{"compound": "BaSrLa2Cu2S6", "space_group": "Amm2", "method": "PBEsol", "remark": "doubtful: the cell and its end members may not have kept one structure", "mixing energy relative to BaLaCuS3 and SrLaCuS3 in the Cmcm structure [meV atom⁻¹]": 3.360}